Calculated properties

hcp Ni (space group P63/mmc, No. 194) by DFT (LDA) -> magnetic moment per atom 0.6 μ_B/atom [measured: Ni (fcc, Fm-3m): saturation moment per atom = 0.61 μB (0 K)]
olivine-type CaCoGeO4 by PBE+U -> magnetic moment per atom 0.4 μ_B/atom
SnCoO2 (space group Pmmm, No. 47) by DFT-PBE -> magnetic moment per atom 0.0 μ_B/atom
WAl2NbCo8 (space group P3m1, No. 156) by DFT-r2SCAN -> magnetic moment per atom 0.9 μ_B/atom